r2SCAN+U predicts that orthorhombic Ca₂VO₄ (Pbam) has a volume of 12 A^3/atom.